Crystal  Space group  Functional  Magnetocrystalline anisotropy coefficient [MJ/m³]  Magnetic anisotropy energy (MAE) [meV per magnetic atom]
V₁₃Fe₃  Amm2, orthorhombic  r²SCAN with spin–orbit coupling  0.012  0.0022